DFT results

| formula | symmetry | system | functional | result |
|---|---|---|---|---|
| Na2BiSbSe4 | P2/m | - | r2SCAN | ΔEf -0.79 eV/atom |
| NiZr2Te2 | R-3m | - | r2SCAN | theoretical density 6.49 g/cm³; energy above the lowest-energy combination of other phases 345 meV atom⁻¹; crystal binding energy relative to isolated atoms 4.67 eV/atom; total DOS at the Fermi energy 0.59 per eV per atom |
| CuZnGaO2(SO4) | Cc | (010) surface plane | r2SCAN | IP 6.00 eV |
| Sr2CaTeO6 | P2_1/c | (11-1) surface plane | r2SCAN | surface formation energy 1.25 J/m^2 |
| CsY2CuTeSe3 | Cmcm | - | HSE06 | computed min. direct gap 2.11 eV; computed energy gap including spin-orbit interaction 1.76 eV |
| Zr4W3Mo3Si2 | P-6m2 | - | r2SCAN | average volume per atom 17.5 Å³/atom |
| NaMgZnBeScSe5 | Pm | - | r2SCAN | theoretical density 4.35 g/cm³; energy above the lowest-energy combination of other phases 48 meV atom⁻¹; crystal binding energy relative to isolated atoms 3.81 eV/atom |
| HgIr2Se4 | P2_1/m | (001) surface plane | r2SCAN | surface formation energy 0.26 J/m^2 |